MgZn2SSe2 (space group Cmc2_1) by DD-r2SCANH => calculated E_gap 3.75 eV
BaGaSiF (space group P4/nmm), on the lattice of BaAlSiF by HSE06 => calculated E_gap 0.00 eV